crystal & symmetry & functional & max. Γ phonon freq. (computed cell) [cm-1] & MoPt2–MoPd2 mixing energy (Immm endmembers as reference) [meV per atom] \\
\hline
Mo4Pd5Pt3 & C2, No. 5 & SevenNet-0 (machine-learned potential) & 194.6 & -41.99 \\